Simulation summary

Within PET-OMAD-S (machine-learned potential), hexagonal Zn8Mg12SrBa (space group P-6m2, #187) is found to have a volume of 21 Å³/atom.
A neutral In vacancy defect (next to 3 Ag, 12 Cu and 1 In) in monoclinic In3Cu8Ag (space group Cm, #8) (36-atom supercell, elemental reference states) was studied in r2SCAN meta-GGA, where its formation energy equals 1.7 eV.
A C dopant on a N site (site 2 of 2) in monoclinic IrN2 (space group P21/c, #14) (1/24 substitution) was studied in r2SCAN meta-GGA, where its lattice constant a equals 4.850 Å, its lattice constant b equals 4.903 Å, its lattice constant c equals 4.887 Å, its mean distance from the doped site to its nearest neighbour equals 1.396 Å and its change in volume per atom equals 0.219 %.
tetragonal Cu4Pd2Ca2P5 (space group I4/mmm, #139) was studied in HSE06 hybrid DFT, where its density of states within about 0.4 eV of the Fermi level equals 0.224 states/eV per atom.
trigonal Cu2Ni(10-11) (space group P-3m1, #164) (10.2 Å thin film) was studied in DFT-LDA, where its density of states within about 0.2 eV of the Fermi level equals 0.680 states/eV per atom.
Within HSE06 hybrid DFT, a neutral Al-on-As antisite (site 6 of 8) in rhombohedral ordered Ga0.625Al0.375As (space group R3m, #160) (periodic cell with 48 atoms) is found to have a computed widest gap near the Fermi level of 0.511 eV and a computed gap between filled and empty levels of 0.000 eV.
Within DFT-LDA, monoclinic Zn2Ag2TeO6(010) (space group C2/m, #12) (4.6 Å thin film) is found to have an electron affinity of 4.6 eV.
Within rMS-RPBEl, hexagonal GaPdLa (space group P-6m2, #187) is found to have a density of states within about 0.4 eV of the Fermi level of 0.761 states/eV per atom.
The neutral H interstitial in cubic NbTiBa2O6 (space group Fm-3m, #225) (30-atom supercell, elemental reference states) was studied in WC (remark: doubtful: it includes the strain energy of another functional's geometry), where its formation energy equals 1.6 eV.
Within HISS, orthorhombic V2SrO5 (space group Pmmn, #59) is found to have a computed gap between filled and empty levels of 4.670 eV and a largest spin moment on one atom of 0.775 μB.
hexagonal PbAgPr (space group P63mc, #186) was studied in PBEsol+SOC (remark: not the ground state), where its density of states within about 0.2 eV of the Fermi level equals 2.532 states/eV per atom, its largest spin moment on one atom equals 1.986 μB and its largest orbital moment on one atom, in size equals 1.623 μB.
hexagonal Ni2BaSi(11-20) (space group P63/mmc, #194) (10.0 Å thin film) was studied in r2SCAN meta-GGA (remark: doubtful), where its density of states within about 0.2 eV of the Fermi level equals 0.703 states/eV per atom.
Within r2SCAN+rVV10+SOC, TiNb4Mo5 (space group P4/mmm) (remark: doubtful: it includes the strain energy of another functional's geometry) is found to have a formation energy of -0.1 eV/atom.
Within optB88-vdW, monoclinic Ga2CuBa8 (space group C2/m, #12) is found to have a density of states within about 0.4 eV of the Fermi level of 1.025 states/eV per atom.
Within r2SCAN+rVV10, orthorhombic ordered Ta0.75Nb0.25W (space group Pmmm, #47) is found to have a density of states within about 0.4 eV of the Fermi level of 0.725 states/eV per atom.
tetragonal CuTi2H2 (space group I4/mmm, #139) was studied in HSEsol, where its density of states within about 0.2 eV of the Fermi level equals 0.286 states/eV per atom.
Within vdW-DF2, a Cl dopant on a S site (next to 5 Pb and 1 Sr) in orthorhombic Pb3SrS4 (space group Cmmm, #65) (1/16 substitution) is found to have a computed widest gap near the Fermi level of 0.996 eV and a computed gap between filled and empty levels of 0.000 eV.
The (11-20) surface of SrMg2Rh (space group R3m) (6.9 Å film) was studied in r2SCAN meta-GGA, where its mean distance to the nearest neighbour equals 2.739 Å, its distance between the film's outermost nuclei equals 5.481 Å and its shortest distance between two atoms equals 2.590 Å.
The (110) surface of TiTe4 (space group P4/mcc) (13.7 Å film) was studied in WC (remark: doubtful: it includes the strain energy of another functional's geometry), where its surface energy equals 0.3 J/m2.
Within r2SCAN-L, a neutral Si vacancy defect (next to 4 Mo, 5 Si and 1 W) in tetragonal MoWTaSi6 (space group I4mm, #107) (periodic cell with 36 atoms) is found to have a density of states within about 0.4 eV of the Fermi level of 0.321 states/eV per atom.
Within PBEsol+DMFT, orthorhombic Pt5Cr(010) (space group Cmmm, #65) (17.5 Å thin film) is found to have a largest lasting moment of a d shell in the paramagnet of 3.342 μB and a largest instantaneous moment of a d shell of 3.622 μB.
A Ru dopant on a Co site in B2 FeCo (space group Pm-3m, #221) (1/16 substitution) was studied in MACE-MPA-0 (machine-learned potential), where its substitution energy equals 0.8 eV.
orthorhombic PtRh2(100) (space group Pnma, #62) (5.4 Å thin film) was studied in DFT (PBEsol), where its density of states within about 0.2 eV of the Fermi level equals 2.246 states/eV per atom.
Bi substituting for Nb (site 2 of 2) in NbSe2 (space group P63/mmc) (1 in 12) was studied in r2SCAN+SOC (remark: doubtful: it includes the strain energy of another functional's geometry), where its substitution energy equals 3.9 eV.